formula  symmetry  functional  cell volume per atom [A^3/atom]
NaLi2GdBi2  P-3m1  r2SCAN  24.5
Ga3Cu4PtY2  No. 115  r2SCAN  16.8
GaLa2Ge  No. 38  r2SCAN  27.6
AgLaSrS3  No. 63  r2SCAN+rVV10  24.6
Ti2CP  P63/mmc  r2SCAN  12.6
RbTcP2O8  No. 12  r2SCAN  14.9
PaOAt3  No. 12  r2SCAN+rVV10  36.6
ScCuTe2  No. 156  r2SCAN+rVV10  25.6
Ga5CuLa6  No. 65  r2SCAN  26.6
BaCeTi2O5  P4/mmm  r2SCAN+U  13.4
Ir3Rh3La2B4  No. 10  r2SCAN  13.8
La2NSe  No. 160  r2SCAN  23.3